According to HSE06, a copper–boron defect pair (Cu_i–B_Si) in alpha-quartz silicon(IV) oxide (net spin moment: 1 μB for charge -1, 0 μB for charge -2, metastable defect configuration for charge -2) (remark: one charge is never the lowest (negative U); such energies were too low in their lab check) has an E_abs for electron photoemission to the conduction band from q = -2 (vertical) of 2.75 eV and a vertical emission energy for radiative capture of a hole by the defect in charge state -2 of 5.07 eV.

According to rev-vdW-DF2, a 6-atom In cluster on hydroxylated monoclinic HfO2(-111), with 2.3 terminal OH and 2.3 bridging OH per nm² (lowest form found, unreacted with the surface) (remark: the same calculation in r2SCAN+rVV10 missed its lab check) has an Eb = [n E_adatom/slab − E_cluster/slab − (n − 1) E_slab]/n of 0.42 eV, an energy required to detach a single atom from the cluster onto the bare surface as an isolated adatom of 0.70 eV, a per-atom atomisation energy of the adsorbed cluster into gas-phase atoms, leaving the clean slab of 1.79 eV, a splitting energy into 4-atom + 2-atom adsorbed clusters of 0.95 eV and a splitting energy into 3-atom + 3-atom adsorbed clusters of 1.14 eV.

At the PBEsol on rescaled r2SCAN geometries level, a freestanding [100]-oriented nanowire, 0.45 nm in diameter, of palladium monosilicide (space group Pnma, No. 62) (6 atoms/cell, cell formula Pd3Si3, 300 K, I ∥ wire axis) (remark: not checked against measurements; partly reconstructed from the ideal cut) shows a ballistic conductance G with a rigid -0.2 eV shift of the Fermi level of 0.704 G₀, a ballistic conductance G with a rigid -0.1 eV shift of the Fermi level of 0.0446 G₀, a ballistic conductance G with a rigid +0.1 eV shift of the Fermi level of 0.128 G₀ and a ballistic conductance G with a rigid +0.2 eV shift of the Fermi level of 1.43 G₀.

According to harmonic transition-state theory on rev-vdW-DF2, the surface step Ni(PF3)4(ads) → Ni(PF3)3(ads) + PF3(ads) on Al/Ni-terminated NiAl(110) with a preadsorbed H coverage of 11.0 nm⁻² (1.64 nm² surface supercell) (remark: this method missed its lab check on clean surfaces' barriers; may be too fast, as any rise to the separated fragments isn't counted) has a log10 k_fwd (s⁻¹) at 200 °C of 0.4, a log10 k_fwd (s⁻¹) at 300 °C of 2.8, a log10 k_fwd (s⁻¹) at 400 °C of 4.5 and a log10(reaction probability per collision from the gas) at 300 °C, site blocking by the layer ignored of -10.1.